Simulation summary

crystal  system  theory  remark  0 K thermochemical limit for the reaction [eV]
gas-phase dissociative electron attachment e⁻ + Mo(iPrCp) → Mo⁻ + iPrCp  -  B2GP-PLYP-D3(BJ)//ωB97X-D3(BJ)  not checked against measurements  1.87
gas-phase dissociative electron attachment e⁻ + ZnH(NEtMe) → Zn(NEtMe) + H⁻  -  CCSD(T)//ωB97X-D3(BJ)  not checked against measurements  2.80
the gas-phase dissociative electron attachment e⁻ + SeO2(OH) → SeO2 + OH⁻  -  ωB97M-V//ωB97X-D3(BJ)  not checked against measurements  -0.66
gas-phase dissociative electron attachment e⁻ + CuMe2 → CuMe⁻ + CH3  -  ωB97M-V//ωB97X-D3(BJ)  not checked against measurements; the double hybrid and the other functionals disagree  0.89
O⁺ fragment ion production via e⁻ + TeO2(OH) → TeO(OH) + O⁺ + 2e⁻ in the gas phase  -  r2SCAN-D4//ωB97X-D3(BJ)  not checked against measurements  16.38
gas-phase dissociative ionization e⁻ + MoOCl(NEtMe) → MoO(NEtMe)⁺ + Cl + 2 e⁻  -  ωB97M-V//ωB97X-D3(BJ)  not checked against measurements; a ground state's spin is unsure  11.52
gas-phase ion-pair formation e⁻ + TaCl(OMe) → Ta(OMe)⁺ + Cl⁻ + e⁻  -  CCSD(T)//ωB97X-D3(BJ)  not checked against measurements; a ground state's spin is unsure  8.42
gas-phase dissociative ionization e⁻ + Al(SiMe3)Cl → AlCl⁺ + SiMe3 + 2 e⁻  -  B2GP-PLYP-D3(BJ)//ωB97X-D3(BJ)  not checked against measurements  10.23
gas-phase dipolar dissociation e⁻ + Fe(PF3) → Fe⁺ + PF3⁻ + e⁻  -  CCSD(T)//ωB97X-D3(BJ)  not checked against measurements; a ground state's spin is unsure  8.17
the gas-phase dissociative ionization e⁻ + InH3(PMe3) → InH2(PMe3)⁺ + H + 2 e⁻  -  CCSD(T)//ωB97X-D3(BJ)  not checked against measurements  8.41
gas-phase dissociative ionization e⁻ + SiH3(OEt) → SiH2(OEt) + H⁺ + 2 e⁻  -  PBE0-D3(BJ)//ωB97X-D3(BJ)  not checked against measurements  17.35
Sr(OH)⁻ formation through loss of neutral OH in DEA to gaseous Sr(OH)2  -  PBE0-D3(BJ)//ωB97X-D3(BJ)  not checked against measurements  3.52
gas-phase dissociative ionization e⁻ + ZnMe(NHtBu) → Zn(NHtBu) + CH3⁺ + 2 e⁻  -  B2GP-PLYP-D3(BJ)//ωB97X-D3(BJ)  not checked against measurements  12.95
gas-phase ion-pair formation e⁻ + Si(NMe2)3(OH) → Si(NMe2)3⁺ + OH⁻ + e⁻  -  r2SCAN-D4//ωB97X-D3(BJ)  not checked against measurements  8.84
the gas-phase dissociative electron attachment e⁻ + Zr(MeCp)2Me(OMe) → Zr(MeCp)2Me⁻ + OCH3  -  ωB97M-V//ωB97X-D3(BJ)  not checked against measurements; a ground state's spin is unsure  4.14
the gas-phase dissociative electron attachment e⁻ + SiF2(OtBu) → SiF(OtBu) + F⁻  -  PBE0-D3(BJ)//ωB97X-D3(BJ)  not checked against measurements  1.32
gas-phase ion-pair formation e⁻ + SiCl2(PMe3) → SiCl2⁻ + PMe3⁺ + e⁻  -  CCSD(T)//ωB97X-D3(BJ)  not checked against measurements  7.74
electron-attachment-induced cleavage of vapor-phase OsO2Cl2 into neutral OsO2Cl and the atomic chlorine anion  -  r2SCAN-D4//ωB97X-D3(BJ)  not checked against measurements  -0.96
the gas-phase ion-pair formation e⁻ + CBr2I2 → CBr2I⁺ + I⁻ + e⁻  -  r2SCAN-D4//ωB97X-D3(BJ)  not checked against measurements  6.05
H-loss channel forming GaHBr⁻ in DEA to gaseous GaH2Br  -  CCSD(T)//ωB97X-D3(BJ)  not checked against measurements  1.23
the gas-phase dissociative ionization e⁻ + HONO → NO2⁺ + H + 2 e⁻  parent molecule: nitrous acid  PBE0-D3(BJ)//ωB97X-D3(BJ)  -  12.73
the gas-phase dissociative ionization e⁻ + WCl4(NH2) → WCl4⁺ + NH2 + 2 e⁻  -  PBE0-D3(BJ)//ωB97X-D3(BJ)  not checked against measurements  11.18
gas-phase dissociative electron attachment e⁻ + ZrCpH3 → ZrCpH2⁻ + H  -  B2GP-PLYP-D3(BJ)//ωB97X-D3(BJ)  not checked against measurements  2.44
gas-phase dissociative ionization e⁻ + SeH(OMe) → SeH + OCH3⁺ (rearranged) + 2 e⁻  -  B2GP-PLYP-D3(BJ)//ωB97X-D3(BJ)  not checked against measurements  9.28